First-principles data

RS-DDH run on 15R-SiC [R3m], Re-on-Si substitution (site 4 of 5), 1 out of 35 finished: calculated largest eigenvalue gap in the neighborhood of the Fermi level = 1.017 eV, calculated energy separation between the highest filled and lowest empty states = 0.000 eV, cell spin magnetic moment = 1 μB, largest on-site spin moment = 0.864 μB [lab value: undoped SiC (15R, R3m): band gap 3.02 eV (0 K, indirect)]
DFT-LDA run on triclinic PdSe6Br2 [P-1], Te-on-Br substitution, 1 out of 6 (remark: doubtful) finished: cell spin magnetic moment = 0.013 μB, largest on-site spin moment = 0.003 μB
GGA-PBEsol run on tetragonal Co4Pt [I4/m] finished: elastic modulus C13 = 203.8 GPa, elastic modulus C33 = 322.9 GPa, elastic modulus C44 = 153.3 GPa, largest on-site spin moment = 1.713 μB, ν (Hill average) = 0.312, longitudinal wave speed cL in a polycrystal = 5.549 km s⁻¹
r²SCAN run on Y2TaPt4Ge3 [C222] finished: DOS within ~0.4 eV of EF = 0.530 states/eV per atom
r²SCAN+SOC run on hexagonal MoAl5 [P6322], Ir-on-Al substitution (site 2 of 3), 1 out of 40 finished: energy of substitution = -0.11 eV
SevenNet-l3i5 (machine-learned potential) run on HfNi6Si4 [P-6m2], neutral Ni vacancy (11-fold site), 33-atom cell, from the pure elements finished: ΔEf = 1.23 eV
HISS+SOC run on monoclinic Bi3GaO6 [P21/c] finished: calculated bandgap = 3.05 eV
r²SCAN run on monoclinic Al3In2GaP4As2 [Cm] finished: mean atomic volume = 22.9 Å³/atom
GGA-PBEsol run on rhombohedral ZnIn2SnO6 [R3], Bi-on-Sn substitution, 1 out of 7 finished: energy of substitution = 2.54 eV
SevenNet-0+D3(BJ) (machine-learned potential) run on KAgCO3 [Pcca] finished: formation energy = -1.38 eV/atom
r²SCAN run on rhombohedral Sc3Rh4Ga [R-3m], Cu-on-Rh substitution (8-fold site), 1 out of 16 finished: DOS within ~0.4 eV of EF = 0.387 states/eV per atom
HSE run on rhombohedral NaHgF3(11-20) surface [R3c], d_slab = 8.8 Å finished: electron affinity χ = 4.36 eV